N substituting for O near the a-HfO₂/a-InGa₃Zn₂O₈ interface, 0.1 Å from interface 1 in a-InGa₃Zn₂O₈, coordinated by 2 Hf and 1 In; HISS (remark: one site in one model; includes a wider rearrangement of the stack; not converged with the cell's size; its depth differs with its charge; the same calculation in HSE06 missed its lab check); effective correlation energy U (charge +2): 0.55 eV; effective correlation energy U (charge +1): -0.60 eV; effective correlation energy U (charge 0): -0.68 eV